Crystal; Space group; Theory; Reflectivity (450 nm) [%]; Reflectivity (550 nm) [%]; Reflectivity (633 nm) [%]; Reflectivity (650 nm) [%]
Au₇InGe₂; I4/mmm; DFT-r2SCAN; 59; 66; 75; 76
HoRh2Si2; I4/mmm; DFT-r2SCAN; 42; 55; 57; 58
LaYSc₂Se₄; P2/m; DFT-r2SCAN; 10; 37; 56; 60
TaRuRhIr; Pmmm; DFT-r2SCAN; 62; 58; 54; 53
CuIn4; P4/mmm; DFT-r2SCAN; 85; 84; 83; 82
Fe12NiGe3; Pm-3m; DFT-r2SCAN; 54; 60; 53; 53
Hf₄AuGaN₂; P6̄m2; DFT-r2SCAN; 50; 53; 56; 57
MgTa₂B₆; P6/mmm; DFT-r2SCAN; 52; 56; 56; 56
NdAgSn; P6₃mc; DFT-r2SCAN; 45; 53; 56; 57
Hf₃Cu₂Ge₃; Cmcm; DFT-r2SCAN; 48; 50; 51; 51
SmIrIn; P6̄2m; DFT-r2SCAN; 53; 47; 48; 50
LaAuSn; P6₃/mmc; DFT-r2SCAN; 43; 45; 45; 46
Ta₃Al₂; P4₁32; DFT-r2SCAN; 53; 56; 58; 58
Ru₂ZrIn; Fm3̄m; DFT-r2SCAN; 47; 45; 56; 55
Mg4In7Al; P-3m1; DFT-r2SCAN; 86; 85; 84; 84
Y₂Pd₄Al₅; Fmmm; DFT-r2SCAN; 40; 54; 57; 58
Ag₂Zn₂Al; C2/c; DFT-r2SCAN; 71; 65; 61; 60
HfNb3; Immm; DFT-r2SCAN; 51; 51; 62; 66
Pd₅InTe; P4/mmm; DFT-r2SCAN; 58; 63; 67; 67
Zr₂CrIr₂CuAl₂; P4̄m2; DFT-r2SCAN; 45; 47; 48; 48
LaAuInGa₂; Imm2; DFT-r2SCAN; 56; 59; 59; 60
Pd₈GeTe₂; C2/m; DFT-r2SCAN; 45; 53; 56; 57
NiRhAs; Pnma; DFT-r2SCAN; 51; 50; 52; 53
Am₂TiO₄; I4/mmm; r²SCAN+U; 17; 11; 20; 25